According to HSE06, CaPtAs (I4$_{1}$md) (r²SCAN geometry) has a Fermi velocity averaged over the Fermi surface of 5.81 ×10⁵ m/s.

According to LAK, Rh2P (Fm-3m) (r2SCAN structure) has a Fermi velocity averaged over the Fermi surface of 9.17 ×10⁵ m/s.

According to r²SCAN, LaRh$_{3}$Ga$_{2}$ (P6/mmm) (r²SCAN geometry) has a Fermi velocity averaged over the Fermi surface of 6.67 ×10⁵ m/s.

At the HSE06 level, MgGa (I4$_{1}$/a) (r²SCAN geometry) shows a Fermi velocity averaged over the Fermi surface of 9.15 ×10⁵ m/s.

According to r²SCAN, orthorhombic MoB (DFT-r2SCAN optimised structure, c$_{0}$ < a$_{0}$ < b$_{0}$) has a Fermi velocity averaged over the Fermi surface of 7.00 ×10⁵ m/s.

At the r2SCAN + SOC level, AuBe$_{5}$ (F-43m) (r²SCAN geometry) shows a Fermi velocity averaged over the Fermi surface of 9.20 ×10⁵ m/s.

At the r²SCAN level, YIrSi (Pnma) (geometry optimized at the r²SCAN level, axis convention b < a < c) shows a Fermi velocity averaged over the Fermi surface of 4.00 ×10⁵ m/s.

According to HSE06, CaGa$_{4}$ (I4/mmm) (r²SCAN geometry) has a Fermi velocity averaged over the Fermi surface of 12.2 ×10⁵ m/s.

At the HSE06 level, Zr$_{2}$InN (P6$_{3}$/mmc) (r²SCAN geometry) shows a Fermi velocity averaged over the Fermi surface of 6.02 ×10⁵ m/s.

At the r²SCAN level, Sc$_{5}$Ge$_{3}$ (P6$_{3}$/mcm) (r²SCAN geometry) shows a Fermi velocity averaged over the Fermi surface of 2.13 ×10⁵ m/s.

According to r²SCAN, ZrNiGa (P-62m) (r²SCAN geometry) has a Fermi velocity averaged over the Fermi surface of 4.24 ×10⁵ m/s.

According to r2SCAN + SOC, Sc3PbC (Pm-3m) (r2SCAN structure) has a Fermi velocity averaged over the Fermi surface of 3.51 ×10⁵ m/s.

At the PBEsol level, La$_{2}$CuGe$_{6}$ (Amm2) (geometry optimized at the r²SCAN level, axis convention b < a < c) shows a Fermi velocity averaged over the Fermi surface of 6.56 ×10⁵ m/s.

At the HSE06 level, SrPb (Cmcm) (DFT-r2SCAN optimised structure, c$_{0}$ < a$_{0}$ < b$_{0}$) shows a Fermi velocity averaged over the Fermi surface of 6.94 ×10⁵ m/s.

At the r2SCAN + SOC level, La$_{5}$Pb$_{3}$P (P6$_{3}$/mcm) (r²SCAN geometry) (remark: its Fermi surface is small, so slight doping could change this greatly) shows a Fermi velocity averaged over the Fermi surface of 1.50 ×10⁵ m/s.

At the r2SCAN + SOC level, D019 MoRh$_{3}$ (P6$_{3}$/mmc) (r²SCAN geometry) shows a Fermi velocity averaged over the Fermi surface of 4.28 ×10⁵ m/s.

According to r2SCAN + SOC, rutile IrO$_{2}$ (r²SCAN geometry) has a Fermi velocity averaged over the Fermi surface of 3.15 ×10⁵ m/s.

According to PBEsol, Ba$_{2}$Pd (Pnma) (geometry optimized at the r²SCAN level, axis convention b < a < c) has a Fermi velocity averaged over the Fermi surface of 3.04 ×10⁵ m/s.

At the LAK level, Y$_{2}$Pt (Pnma) (geometry optimized at the r²SCAN level, axis convention b < a < c) shows a Fermi velocity averaged over the Fermi surface of 2.70 ×10⁵ m/s.

At the r²SCAN level, NbPtGe (Pnma) (r2SCAN structure, axes b < a < c) shows a Fermi velocity averaged over the Fermi surface of 3.10 ×10⁵ m/s.

According to r²SCAN, La$_{3}$Pt$_{4}$ (R-3) (r²SCAN geometry) has a Fermi velocity averaged over the Fermi surface of 3.72 ×10⁵ m/s.

According to LAK, Cu3Al (Pmmn) (r2SCAN structure, axes a < c < b) has a Fermi velocity averaged over the Fermi surface of 10.5 ×10⁵ m/s.

At the r2SCAN + SOC level, Pd$_{2}$As (P-62m) (r²SCAN geometry) shows a Fermi velocity averaged over the Fermi surface of 4.82 ×10⁵ m/s.

According to PBEsol, TaTe$_{4}$ (P4/mcc) (r²SCAN geometry) (remark: without dispersion, so weakly bound layers or chains may lie too far apart) has a Fermi velocity averaged over the Fermi surface of 4.60 ×10⁵ m/s.